Simulation summary

r²SCAN run on Ti at the Σ5 (310)[001] symmetric tilt grain boundary in fcc Ir, most stable site, one solute atom per 0.94 nm² finished: shortest Ti-Ir distance from the solute = 2.61 Å, Bader charge of the Ti solute = 1.63 e, Voronoi polyhedral volume of the Ti solute atom = 14.1 Å³